Calculated properties

an O vacancy with added Cl near the interface of amorphous HfO2 on amorphous InGaZnO4 (0.0 Å into the amorphous HfO2 from interface 1) was studied in DFT-HSE06 (remark: one site in one model; shallow levels aren't counted; includes a wider rearrangement of the stack), where its stable charge state across the a-InGaZnO4 band gap equals 1 e.
substitutional silicon (Si_Ga) near the interface in an amorphous SiO2-on-InGaZnO4 stack, both layers amorphous (distance to interface 2 = 3.0 Å, in a-InGaZnO4, O coordination number 4) was studied in TASK (remark: one site in one model; shallow levels aren't counted), where its stable charge state across the a-InGaZnO4 band gap equals 1 e.